Compound  Symmetry  System  Method  Remark  Result
TlBa2PCl2  #187  neutral Cl-on-P antisite, 24-atom supercell  r²SCAN  -  mean radial displacement of the defect's first coordination shell (positive outward) 0.165 angstrom; maximum displacement of a host atom from its unrelaxed position 0.660 angstrom
BZrN2Cl  I-4m2  -  GGA-PBEsol  without LO-TO splitting  highest Γ-point phonon frequency 1641 1/cm
Ir2Ru3  #187  -  r2SCAN+SOC  -  electronic DOS in a window of about ±0.4 eV centered on the Fermi energy 0.873 states/eV per atom
CuNiNb6  #139  -  GGA-PBEsol  -  electronic DOS in a window of about ±0.4 eV centered on the Fermi energy 0.976 states/eV per atom
FeVMg6O8  #123  -  optB86b-vdW  -  electronic DOS in a window of about ±0.4 eV centered on the Fermi energy 0.301 states/eV per atom; spin polarization near EF -14.90 %; largest local magnetic moment (spin contribution) 3.332 μB
SrCaMnSe3  Cmcm  Fe substituting for Mn, 1 in 6  PBEsol+SOC  not the ground state  total spin magnetic moment of the cell 28.99 μB; largest local magnetic moment (spin contribution) 4.118 μB; maximum magnitude of the site-projected orbital moment 0.120 μB
ordered CdS0.25Te0.75  #31  -  GGA-PBEsol  -  theoretical largest gap near EF 0.696 eV; theoretical E_LUMO − E_HOMO 0.696 eV
W2Ca3BaO6F8  #1  -  GGA-PBEsol  -  crystal density 5.109 g/cm3; mean nearest-neighbour distance 2.055 angstrom; lattice constant a 6.856 angstrom; lattice parameter b 7.113 angstrom; c-axis length 7.116 angstrom; avg. distance from Ba to its 10 NNs 2.844 angstrom
PdAg2ScIn2  #139  -  MACE-MPA-0 (machine-learned potential)  doubtful: it relaxed to a cell whose proportions differ from the given one's by over 8%  bulk elastic modulus 66 GPa
(100)-oriented GaCo4Mn3 surface  #139  9.9-Å-thick slab  r2SCAN+rVV10  -  magnetic moment 1.87 μB per atom
GaAlSr2Ba4O2  #139  -  TPSS  doubtful: it includes the strain energy of another functional's geometry  E_mix (ref. Ba2SrAlO and Ba2SrGaO, both P4/mmm) 0.148 meV atom⁻¹
chalcopyrite AlCuS2  -  Cr substituting for Cu, 1 out of 10  HSE06  -  energy of substitution 0.17 eV